Calculated properties

cubic perovskite RbCaF3 was studied in r2SCAN+rVV10, where its crystallographic density Dx equals 3.50 g cm⁻³, its formation energy ΔEcp relative to the most competing phases equals -7 meV atom⁻¹ and its cohesive energy of the solid equals 4.90 eV atom⁻¹. When it is measured, the density is 3.429 g/cm³ (cubic perovskite, 298 K, X-ray density).

cubic ThAu2Pb in No. 225 was studied in DFT (r2SCAN), where its crystallographic density Dx equals 14.52 g cm⁻³, its formation energy ΔEcp relative to the most competing phases equals 12 meV atom⁻¹, its cohesive energy of the solid equals 4.49 eV atom⁻¹ and its total DOS at the Fermi energy equals 0.35 per eV per atom.

tetragonal NbPd in No. 123 was studied in DFT (r2SCAN), where its crystallographic density Dx equals 10.27 g cm⁻³, its formation energy ΔEcp relative to the most competing phases equals 36 meV atom⁻¹, its cohesive energy of the solid equals 5.55 eV atom⁻¹ and its total DOS at the Fermi energy equals 0.79 per eV per atom.

hexagonal LiBH4 in No. 186 was studied in DFT (r2SCAN), where its crystallographic density Dx equals 0.76 g cm⁻³, its formation energy ΔEcp relative to the most competing phases equals 46 meV atom⁻¹ and its cohesive energy of the solid equals 3.18 eV atom⁻¹. In the lab, LiBH4 (orthorhombic, Pnma) shows a density of 0.66 g/cm³.

Within optB86b-vdW, rhombohedral Na2Ca2N in No. 166 is found to have a crystallographic density Dx of 1.67 g cm⁻³, a formation energy ΔEcp relative to the most competing phases of 3 meV atom⁻¹ and a total DOS at the Fermi energy of 0.37 per eV per atom.

Within r2SCAN+rVV10, LiRaBr3 in R-3c is found to have a crystallographic density Dx of 5.49 g cm⁻³, a formation energy ΔEcp relative to the most competing phases of 25 meV atom⁻¹ and a cohesive energy of the solid of 3.72 eV atom⁻¹.

orthorhombic TiMn2B4 in No. 71 was studied in DFT (r2SCAN), where its crystallographic density Dx equals 5.61 g cm⁻³, its cohesive energy of the solid equals 5.84 eV atom⁻¹ and its total DOS at the Fermi energy equals 0.265 per eV per atom.

hexagonal BeNiN in No. 187 was studied in DFT (r2SCAN), where its crystallographic density Dx equals 5.08 g cm⁻³, its formation energy ΔEcp relative to the most competing phases equals 207 meV atom⁻¹, its cohesive energy of the solid equals 4.89 eV atom⁻¹ and its total DOS at the Fermi energy equals 0.53 per eV per atom.

rhombohedral LiSnP in No. 166 was studied in DFT (r2SCAN), where its crystallographic density Dx equals 3.86 g cm⁻³, its formation energy ΔEcp relative to the most competing phases equals 70 meV atom⁻¹ and its cohesive energy of the solid equals 3.08 eV atom⁻¹.

orthorhombic BiCuS2 in No. 62 was studied in r2SCAN+D4, where its crystallographic density Dx equals 6.46 g cm⁻³ and its formation energy ΔEcp relative to the most competing phases equals -4 meV atom⁻¹. As measured, it has a density of 6.38 g/cm³ (emplectite, 298 K).

Within r2SCAN+rVV10, rhombohedral CsSnH3 in No. 160 is found to have a crystallographic density Dx of 3.92 g cm⁻³, a formation energy ΔEcp relative to the most competing phases of 49 meV atom⁻¹ and a cohesive energy of the solid of 2.39 eV atom⁻¹.

CsCl-type IrAl was studied in DFT (r2SCAN), where its crystallographic density Dx equals 13.58 g cm⁻³, its cohesive energy of the solid equals 6.40 eV atom⁻¹ and its total DOS at the Fermi energy equals 0.184 per eV per atom. When it is measured, the density is 13.709 g/cm³ (X-ray).